First-principles data

Formula; Symmetry; System; Theory; Result
AgSnBr3 (silver tin bromide); P2_1/m, No. 11; -; r2SCAN+rVV10 shifted to the HSE06 gap; "n(0) 2.29; electronic contribution to the dielectric constant 5.24; refractive index at a wavelength of 589 nm 2.42; zero-frequency electronic birefringence Δn(0) 0.071; optical birefringence at 589 nm 0.088; V-number 13"
ordered Hf0.75Ti0.25N; Pm-3m, No. 221; -; r²SCAN; "real part of the relative permittivity at 633 nm -15; dielectric loss factor ε″ at 633 nm wavelength 3.0"
BaAcGaS4 (barium actinium gallium sulfide); P2_1/m, No. 11; -; r2SCAN+rVV10; "electron density-of-states effective mass 0.67 m0; effective conduction band density of states (300 K) 1.4e+19 per cm³; energy separation to the next conduction band 1.13 eV; hole mass 0.65 m0; hole DOS effective mass 1.4 m0; N_v at 300 K 4.4e+19 per cm³"
WMo4Si3; I4/mcm; -; r²SCAN; volume per atom 14.3 A^3/atom
SrLa2Co3O9 (strontium lanthanum cobalt oxide); P-1, No. 2; -; r2SCAN+U; "La 5d PDOS per atom integrated over occupied states 1.1; band center ε_5d − E_VBM of occupied La states -3.08 eV; La 4f PDOS per atom integrated over occupied states 0.2; band center ε_4f − E_VBM of occupied La states -2.15 eV; Co 3d PDOS per atom integrated over occupied states 6.9; band center ε_3d − E_VBM of occupied Co states -4.26 eV"
NaRuO2 (sodium ruthenium oxide); C2/m, No. 12; -; r²SCAN; "imaginary part of the interband dielectric function at 3 eV 4.0; imaginary part of the interband dielectric function at 5 eV 0.65"
ScTe3 (scandium telluride); Cmcm, No. 63; -; r2SCAN+rVV10; "CIE 1976 lightness 76; color coordinate a* 1; CIE 1976 b* coordinate 1; C* (CIELAB color) 2"
CeSF; P4/nmm, No. 129; -; r²SCAN; "electron density-of-states effective mass 0.29 m0; effective conduction band density of states (300 K) 4e+18 per cm³; energy of the next same-spin conduction band above the lowest conduction band 0.51 eV; energy of the opposite-spin conduction band minimum above the CBM 0.22 eV; hole mass 3.0 m0; hole DOS effective mass 2.9 m0"
Zr6Pt2C; P21/c; -; r²SCAN; "electric field gradient V_zz at C -0.32 ×10²¹ V/m²; η_Q(C) 0.41"
TiMnPt2Ga2; P-3m1; -; r²SCAN; "average Ti Bader charge 1.41 e; average Mn Bader charge 0.74 e; average Pt Bader charge -1.48 e; average Ga Bader charge 0.41 e"
gamma-NaAsSe2; Pc; -; r2SCAN+rVV10; bulk modulus B 21 GPa
Sc6Sb2P; P-62m, No. 189; Sb-121 Mossbauer data; r²SCAN; "Sb Mössbauer shift δ (w.r.t. InSb) 1.96 mm/s; antimony nuclear quadrupole coupling e²Qq 0.46 mm/s; electric field gradient V_zz at Sb -1.04 ×10²¹ V/m²; η_Q(Sb) 0.28"